DFT results

Task: estimate the r2SCAN meta-GGA result for TeOF2 [Cmcm, #63].
Answer: theoretical density 5.45 g/cm³, energy relative to competing phases 23 meV atom⁻¹ and cohesive energy per atom 3.51 eV/atom